With r2SCAN meta-GGA, we obtain for SrLa2Pt in R3m, no. 160 a colour CIELAB (L*) of 79, a colour CIELAB (a*) of 0.00, a colour CIELAB (b*) of 8 and a colour CIELAB (C*) of 8.
Calculations on LaVSn in P4/nmm with r2SCAN meta-GGA yield a states at Fermi level with spin-orbit coupling of 0.25 per eV per atom.
Calculations on SrMgAu4Sn2 in R-3m with r2SCAN meta-GGA yield a permittivity at 633 nm (ε1) of -8.0 and a permittivity at 633 nm (ε2) of 17.
With r2SCAN+U, we obtain for NiWO4 in P21/c a field gradient Vzz (Ni) of -2.92 ×10²¹ V/m², a field gradient's asymmetry (Ni) of 0.74, a quadrupole coupling size (Ni) of 11.5 MHz, a highest NQR line (Ni) of 6.23 MHz, a field gradient Vzz (W) of -48.5 ×10²¹ V/m² and a field gradient's asymmetry (W) of 0.27.